{"formula": "tetragonal BaHfN2", "sg": "P4/nmm, no. 129", "case": "indium substitutional on hafnium (In_Hf), 1/8 substitution", "xc": "r2SCAN+rVV10", "energy of substitution [eV]": 5.99}
{"formula": "monoclinic Ga4NP2As", "sg": "Pm, no. 6", "case": "sulfur substitutional on nitrogen (S_N), 1/4 substitution", "xc": "r²SCAN", "energy of substitution [eV]": -1.07}
{"formula": "tetragonal In2GaAs2Sb", "sg": "I-4m2, no. 119", "case": "hafnium substitutional on indium (Hf_In), 1/10 substitution", "xc": "r2SCAN+rVV10+SOC", "remark": "doubtful: it includes the strain energy of another functional's geometry", "energy of substitution [eV]": 0.84}
{"formula": "trigonal Pb2SnSe2Te", "sg": "P3m1, no. 156", "case": "copper substitutional on tin (Cu_Sn), 1/4 substitution", "xc": "HSE06", "remark": "doubtful: it includes the strain energy of another functional's geometry", "energy of substitution [eV]": 1.02}
{"formula": "cubic MgO2", "case": "bromine substitutional on oxygen (Br_O), 1/32 substitution", "xc": "HSE06", "remark": "doubtful: it includes the strain energy of another functional's geometry", "energy of substitution [eV]": 3.91}
{"formula": "monoclinic BiIn3Se6", "sg": "P2_1/m, no. 11", "case": "tin substitutional on indium (Sn_In) (site 2 of 3), 1/12 substitution", "xc": "LDA", "remark": "doubtful: it includes the strain energy of another functional's geometry", "energy of substitution [eV]": 0.78}
{"formula": "TiS2I2", "case": "antimony substitutional on sulfur (Sb_S) (site 1 of 2) in a sheet, 1/12 substitution", "xc": "r2SCAN+D3(BJ)", "remark": "doubtful: it includes the strain energy of another functional's geometry", "energy of substitution [eV]": 1.68}
{"formula": "trigonal LaCuIn", "sg": "P31m, no. 157", "case": "magnesium substitutional on indium (Mg_In), 1/9 substitution", "xc": "BEEF-vdW", "remark": "doubtful: it includes the strain energy of another functional's geometry", "energy of substitution [eV]": 0.49}
{"formula": "rhombohedral NaInSe2", "sg": "R-3m, no. 166", "case": "mercury substitutional on indium (Hg_In), 1/7 substitution", "xc": "LDA", "remark": "doubtful: it includes the strain energy of another functional's geometry", "energy of substitution [eV]": 1.81}
{"formula": "monoclinic ordered MgHf0.5Zr0.5N2", "sg": "P2/m, no. 10", "case": "bismuth substitutional on zirconium (Bi_Zr), 1/4 substitution", "xc": "PBEsol", "energy of substitution [eV]": 7.41}
{"formula": "cinnabar-phase CdTe", "case": "lead substitutional on cadmium (Pb_Cd), 1/12 substitution", "xc": "PET-MAD-S 1.6 (machine-learned potential)", "energy of substitution [eV]": 0.40}
{"formula": "rhombohedral Y8GaSe4S3", "sg": "R-3m, no. 166", "case": "iodine substitutional on selenium (I_Se) (site 2 of 2), 1/8 substitution", "xc": "LDA", "remark": "doubtful: it includes the strain energy of another functional's geometry", "energy of substitution [eV]": 1.76}
{"formula": "tetragonal Y2Pt3AuAl4", "sg": "P-4m2, no. 115", "case": "copper substitutional on platinum (Cu_Pt) (4-fold site), 1/12 substitution", "xc": "HSE06", "energy of substitution [eV]": 1.61}
{"formula": "monoclinic ordered In0.4Ga0.6As0.6Sb0.4", "sg": "Cm, no. 8", "case": "germanium substitutional on arsenic (Ge_As) (site 1 of 3), 1/9 substitution", "xc": "PBEsol", "remark": "doubtful", "energy of substitution [eV]": 0.73}
{"formula": "laitakarite (Bi4Se3)", "sg": "R-3m, no. 166", "case": "tungsten substitutional on bismuth (W_Bi) (3-fold site), 1/16 substitution", "xc": "LDA", "remark": "doubtful: it includes the strain energy of another functional's geometry", "energy of substitution [eV]": 4.29}
{"formula": "15R-SiC", "case": "sulfur substitutional on carbon (S_C) (site 2 of 5), 1/35 substitution", "xc": "r2SCAN+D4", "energy of substitution [eV]": 4.11}